Computed values

[RPBE at r2SCAN's lattice] wurtzite BeO (P63mc), B on Be's site next to interstitial H, charge 0, Cs symmetry: length of the defect's H-B bond = 1.154 angstrom
[RPBE] h-BN, oxygen substitutional on nitrogen complexed with an interstitial hydrogen atom, at the measured lattice, charge +1, Cs symmetry: length of the H–B bond at the defect center in a supercell of 96 lattice sites with single-k-point sampling = 1.297 angstrom, average O–B bond length (2 bonds of the defect O, 96-site supercell, single k-point) = 1.466 angstrom